Simulation summary

With HSE06+SOC, we obtain for YAgSeS in P2<sub>1</sub> an undoped conductivity σ divided by scattering time τ at 900 K of 2e-05 ×10¹⁸ per Ω m s.